Formula & Space group & Case & Method & Remark & Mean electron mass [m_e] \\
\hline
Ag2 Al1 F6 Na1 & Fm$\bar{3}$m & P = 3 GPa & DFT-HSE06 & - & 0.50 \\
C$_{8}$H$_{4}$N$_{2}$ & P2$_{1}$/c & P = 4.5 GPa & r2SCAN+D3(BJ) & - & 1.10 \\
MgCd3SSe3 & P3m1 & -3% biaxial strain in the (0001) plane & r2SCAN+rVV10 & - & 0.14 \\
C$_{34}$H$_{20}$F$_{4}$O$_{2}$ & P$\bar{1}$ & P = 6 GPa & rev-vdW-DF2 & doubtful & 1.99 \\
SrCaSCl2 & P2/m & - & r2SCAN+rVV10 & - & 0.70 \\
As1 Ba1 K1 & P$\bar{6}$2m & - & DFT-HSE06 & - & 0.20 \\
Hg2 Pb3 S4 Se1 & I$\bar{4}$m2 & - & DFT (LDA) & doubtful & 0.81 \\
C$_{8}$H$_{8}$OS$_{2}$ & P$\bar{1}$ & - & r2SCAN+D3(BJ) & doubtful & 4.46 \\
CH$_{3}$N$_{3}$O$_{2}$S & P$\bar{1}$ & - & DFT (LDA) & - & 5.00 \\
MgZn3Se3Te & P3m1 & - & HLE16 & - & 0.22 \\
CH$_{7}$N$_{7}$O$_{4}$ & Pc & P = 1 GPa & DFT (LDA) & doubtful & 5.24 \\
Hf1 S2 & Pca2$_{1}$ & - & TPSS & - & 0.92 \\